We ran MACE-MPA-0 (machine-learned potential) on Rh3ReAs4 [Pm] and found that its K_0 is 172 GPa.